Compound, Symmetry, Case, Functional, Remark, Result
In2AlAs3, I-4m2, "(100) surface, 4.2 Å film", DFT (PBEsol), -, mean nearest-neighbour (NN) spacing 2.506 angstrom; slab thickness d between the centres of the outermost atoms 2.820 angstrom; minimum nearest-neighbour distance 2.401 angstrom
(100)-oriented D023-ZrGa₃ surface, -, 8.0-Å-thick slab, DFT (PBE), -, mean nearest-neighbour (NN) spacing 2.726 angstrom; slab thickness d between the centres of the outermost atoms 6.275 angstrom; minimum nearest-neighbour distance 2.580 angstrom
(110)-oriented tetragonal IrPd surface, P4/mmm, 5.8-Å-thick slab, DFT (PBE), -, mean nearest-neighbour (NN) spacing 2.685 angstrom; slab thickness d between the centres of the outermost atoms 3.929 angstrom; minimum nearest-neighbour distance 2.643 angstrom
Pb (metallic lead), -, "film with its surfaces parallel to the (0001) planes, roughly 12 Å in thickness, outermost Pb sites occupied by Li", DFT (PBE), -, mean nearest-neighbour (NN) spacing 3.067 angstrom; out-of-plane distance between the outermost atoms 7.383 angstrom; distance from a substituted site to the nearest host atom in the film 3.067 angstrom
(11-20)-oriented rhombohedral Ba₂PCl surface, R-3m, 4.6-Å-thick slab, DFT (r2SCAN), -, mean nearest-neighbour (NN) spacing 2.982 angstrom; slab thickness d between the centres of the outermost atoms 1.993 angstrom; minimum nearest-neighbour distance 2.957 angstrom
MgCuAl2, Cmcm, "(001) surface, 3.5 Å film", DFT (r2SCAN), -, mean nearest-neighbour (NN) spacing 2.511 angstrom; slab thickness d between the centres of the outermost atoms 2.590 angstrom; minimum nearest-neighbour distance 2.476 angstrom
monoclinic Bi₃SbTe₆, Cm, "two-dimensional structure, 2L", PBE+D3(BJ), -, mean nearest-neighbour (NN) spacing 3.061 angstrom; out-of-plane distance between the outermost atoms 17.64 angstrom; avg. interlayer spacing 10.11 angstrom
(100)-oriented monoclinic RuPdGeSi surface, P2₁, 14.4-Å-thick slab, DFT (r2SCAN), -, mean nearest-neighbour (NN) spacing 2.469 angstrom; slab thickness d between the centres of the outermost atoms 13.13 angstrom; minimum nearest-neighbour distance 2.358 angstrom
trigonal ordered GaSe₀.₅S₀.₅, P3m1, "two-dimensional structure, 4L", PBE+D3(BJ), -, mean nearest-neighbour (NN) spacing 2.418 angstrom; out-of-plane distance between the outermost atoms 28.13 angstrom; avg. interlayer spacing 7.768 angstrom
monoclinic MoReS₂Se₂, Cm, "two-dimensional structure, 2L", PBE+D3(BJ), -, mean nearest-neighbour (NN) spacing 2.427 angstrom; out-of-plane distance between the outermost atoms 9.611 angstrom; avg. interlayer spacing 6.181 angstrom
(100)-oriented orthorhombic HfWO₄ surface, Pmn2₁, 6.1-Å-thick slab, DFT (PBE), -, mean nearest-neighbour (NN) spacing 1.929 angstrom; slab thickness d between the centres of the outermost atoms 5.033 angstrom; minimum nearest-neighbour distance 1.868 angstrom
(11-20)-oriented rhombohedral perovskite BiAlO₃ surface, -, 5.4-Å-thick slab, DFT (PBE), -, mean nearest-neighbour (NN) spacing 1.896 angstrom; slab thickness d between the centres of the outermost atoms 4.471 angstrom; minimum nearest-neighbour distance 1.748 angstrom
(101)-oriented tetragonal ScV₄N₅ surface, P4/mmm, 5.6-Å-thick slab, DFT (PBE), "doubtful: the cells may differ in a second way, such as a distortion that only some of them made, so their differences needn't come from the stated change", mean nearest-neighbour (NN) spacing 1.774 angstrom; slab thickness d between the centres of the outermost atoms 4.428 angstrom; minimum nearest-neighbour distance 1.658 angstrom
trigonal HfSTe, P3m1, "two-dimensional structure, 3L", PBE+D3(BJ), -, mean nearest-neighbour (NN) spacing 2.652 angstrom; out-of-plane distance between the outermost atoms 15.74 angstrom; avg. interlayer spacing 6.254 angstrom
(001)-oriented rutile vanadium dioxide surface, P4₂/mnm, 5.7-Å-thick slab, DFT (PBE), -, mean nearest-neighbour (NN) spacing 1.779 angstrom; slab thickness d between the centres of the outermost atoms 4.497 angstrom; minimum nearest-neighbour distance 1.746 angstrom
(10-10)-oriented hexagonal cadmium sulphide surface, -, 10.9-Å-thick slab, DFT (PBE), -, mean nearest-neighbour (NN) spacing 2.501 angstrom; slab thickness d between the centres of the outermost atoms 8.878 angstrom; minimum nearest-neighbour distance 2.430 angstrom
(110)-oriented tetragonal ordered Mg₀.₅Cd₀.₅Te surface, I-42d, 9.1-Å-thick slab, DFT (PBEsol), -, mean nearest-neighbour (NN) spacing 2.753 angstrom; slab thickness d between the centres of the outermost atoms 7.372 angstrom; minimum nearest-neighbour distance 2.738 angstrom
SnSiO4, P-421m, "(100) surface, 8.9 Å film", DFT-LDA, -, mean nearest-neighbour (NN) spacing 1.789 angstrom; slab thickness d between the centres of the outermost atoms 8.695 angstrom; minimum nearest-neighbour distance 1.675 angstrom
(100)-oriented monoclinic Ir₂B₃ surface, C2/m, 10.5-Å-thick slab, DFT (PBE), -, mean nearest-neighbour (NN) spacing 1.966 angstrom; slab thickness d between the centres of the outermost atoms 9.068 angstrom; minimum nearest-neighbour distance 1.733 angstrom
(110)-oriented tetragonal Mo₅As₄ surface, I4/m, 13.5-Å-thick slab, DFT (PBEsol), -, mean nearest-neighbour (NN) spacing 2.508 angstrom; slab thickness d between the centres of the outermost atoms 11.56 angstrom; minimum nearest-neighbour distance 2.472 angstrom
MgSiAs2, Pna21, "(010) surface, 4.2 Å film", DFT (PBE), -, mean nearest-neighbour (NN) spacing 2.359 angstrom; slab thickness d between the centres of the outermost atoms 3.143 angstrom; minimum nearest-neighbour distance 2.257 angstrom
LaZnSbO, -, "film with its surfaces parallel to the (100) planes, ≈8-Å-thick layer with the outermost Sb substituted by P, indices in the ordered crystal's lattice basis", DFT (PBEsol), -, mean nearest-neighbour (NN) spacing 2.360 angstrom; out-of-plane distance between the outermost atoms 5.903 angstrom; distance from a substituted site to the nearest host atom in the film 2.371 angstrom
MgSnAs2, R3m, "(11-20) surface, 6.4 Å film", DFT (PBEsol), -, mean nearest-neighbour (NN) spacing 2.555 angstrom; slab thickness d between the centres of the outermost atoms 4.962 angstrom; minimum nearest-neighbour distance 2.499 angstrom
(010)-oriented orthorhombic WRuP₂ surface, Pmn2₁, 11.6-Å-thick slab, DFT (PBEsol), -, mean nearest-neighbour (NN) spacing 2.404 angstrom; slab thickness d between the centres of the outermost atoms 10.31 angstrom; minimum nearest-neighbour distance 2.380 angstrom